Computed values

## electron-impact ion-pair formation from gas-phase HfClBr giving HfCl⁺ and Br⁻
PBE0-D3(BJ)//ωB97X-D3(BJ) results
remark: not checked against measurements
thermochemical reaction threshold ΔE(0 K): 8.24 eV

## gas-phase dissociative ionization e⁻ + C6H5Br → C6H4Br⁺ (SMILES Brc1[c]cccc1) + H + 2 e⁻, parent molecule: bromobenzene
r2SCAN-D4//ωB97X-D3(BJ) results
thermochemical reaction threshold ΔE(0 K): 13.21 eV

## the gas-phase ion-pair formation e⁻ + PH2(SiMe3) → PH(SiMe3)⁺ (rearranged) + H⁻ + e⁻
ωB97M-V//ωB97X-D3(BJ) results
remark: not checked against measurements
thermochemical reaction threshold ΔE(0 K): 9.78 eV

## the gas-phase dissociative electron attachment e⁻ + 4-MeOC6H4NH2 → C6H6NO⁻ (SMILES Nc1ccc([O])cc1) + CH3, parent molecule: 4-methoxyaniline
ωB97M-V//ωB97X-D3(BJ) results
remark: not checked against measurements
thermochemical reaction threshold ΔE(0 K): 0.75 eV

## the gas-phase dissociative ionization e⁻ + SiHF → SiF + H⁺ + 2 e⁻
PBE0-D3(BJ)//ωB97X-D3(BJ) results
remark: not checked against measurements
thermochemical reaction threshold ΔE(0 K): 16.62 eV

## electron-impact cracking of GeHF$_{2}$ gas to GeF$_{2}$⁺ + H + 2e⁻
CCSD(T)//ωB97X-D3(BJ) results
remark: not checked against measurements
thermochemical reaction threshold ΔE(0 K): 12.59 eV

## the gas-phase dissociative electron attachment e⁻ + SOF → SF⁻ + O
PBE0-D3(BJ)//ωB97X-D3(BJ) results
remark: not checked against measurements
thermochemical reaction threshold ΔE(0 K): 3.26 eV

## reaction Fe(PF$_{3}$)$_{2}$(g) + e⁻ → Fe(PF$_{3}$)⁺(g) + PF$_{3}$(g) + 2e⁻
B2GP-PLYP-D3(BJ)//ωB97X-D3(BJ) results
remark: not checked against measurements; spin-contaminated
thermochemical reaction threshold ΔE(0 K): 7.52 eV

## the gas-phase dissociative ionization e⁻ + LaCl3(C2H4) → LaCl3⁺ + C2H4 + 2 e⁻
r2SCAN-D4//ωB97X-D3(BJ) results
remark: not checked against measurements
thermochemical reaction threshold ΔE(0 K): 10.53 eV

## dissociative ionization of gaseous CuF(NH$_{2}$) by electron impact to give CuF + NH$_{2}$⁺ + 2 e⁻
r2SCAN-D4//ωB97X-D3(BJ) results
remark: not checked against measurements; the double hybrid and the other functionals disagree
thermochemical reaction threshold ΔE(0 K): 14.18 eV

## reaction TiF$_{2}$(OH)(g) + e⁻ → TiF$_{2}$⁺(g) + OH(g) + 2e⁻
PBE0-D3(BJ)//ωB97X-D3(BJ) results
remark: not checked against measurements
thermochemical reaction threshold ΔE(0 K): 12.94 eV

## the gas-phase dissociative electron attachment e⁻ + Zn(EtCp) → Zn + EtCp⁻
B2GP-PLYP-D3(BJ)//ωB97X-D3(BJ) results
remark: not checked against measurements
thermochemical reaction threshold ΔE(0 K): -1.08 eV

## the gas-phase dissociative electron attachment e⁻ + S(OH)(OiPr) → S(OH) + OiPr⁻
PBE0-D3(BJ)//ωB97X-D3(BJ) results
remark: not checked against measurements
thermochemical reaction threshold ΔE(0 K): 1.05 eV

## gas-phase ion-pair formation e⁻ + ZnCl(Me-amd) → ZnCl⁻ + Me-amd⁺ (rearranged) + e⁻, Me-amd: N,N'-dimethylacetamidinato
r2SCAN-D4//ωB97X-D3(BJ) results
remark: not checked against measurements
thermochemical reaction threshold ΔE(0 K): 9.72 eV

## dissociative electron ionisation of an isolated NbO(OH)3 molecule into Nb(OH)3⁺, atomic oxygen and 2 outgoing electrons
ωB97M-V//ωB97X-D3(BJ) results
remark: not checked against measurements
thermochemical reaction threshold ΔE(0 K): 14.02 eV

## the gas-phase ion-pair formation e⁻ + BCl2(NMe2) → BCl(NMe2)⁺ + Cl⁻ + e⁻
CCSD(T)//ωB97X-D3(BJ) results
remark: not checked against measurements
thermochemical reaction threshold ΔE(0 K): 8.03 eV